Computed values

Compound; Space group; System; Method; Surface energy [J/m²]
ordered AlP0.5As0.5(100); P-4m2, tetragonal; 17.9 Å film; DFT-PBE; 0.80